DFT results

Formula  Space group  Case  Method  Result
Mg4Cd2Te3S3  P1  -  r2SCAN+D3(BJ)-ATM  volume 28.1 Å³/atom
In2Ti2O7  C2/m  -1% biaxial strain in the (001) plane  CAM-B3LYP+SOC  calculated energy band gap 8.01 eV
vanadium tantalum tungsten carbide (V₃Ta₂WC₆)  #99  -  DFT-r2SCAN  volume 10.1 Å³/atom
intermetallic CuRh₃  #139  -  r2SCAN+rVV10  volume 13.2 Å³/atom
AuSiAs  #160  -  DFT-r2SCAN  calculated minimum vertical band gap 1.575 eV
cesium calcium cadmium sulfide (Cs₂CaCd₂S₄)  #12  uniaxial [100] strain of -2.4%  DFT-PBEsol  low-frequency dielectric constant 11.0
TaO  R-3m  -  DFT-HSE06  DOS near EF (about ±0.2 eV) 0.361 states/eV per atom; Fermi velocity averaged over the Fermi surface 9.294 10⁵ m/s
KScTe2  P63/mmc  -  MACE-MPA-0 (machine-learned potential)  bulk modulus B0 29 GPa
WNbAs₂P₂  #8  -  PBEsol+DMFT  calculated energy band gap 0.00 eV
tantalum tungsten boride (Ta₂WB₆)  #166  -  rMS-RPBEl  DOS near EF (about ±0.2 eV) 0.375 states/eV per atom
yttrium silver sulfide (YAgS₂)  #10  -  DFT-PBEsol  average electron effective mass 0.57 m_e
InGa₅PBi₅  #25  -  DFT-r2SCAN  calculated energy band gap 0.00 eV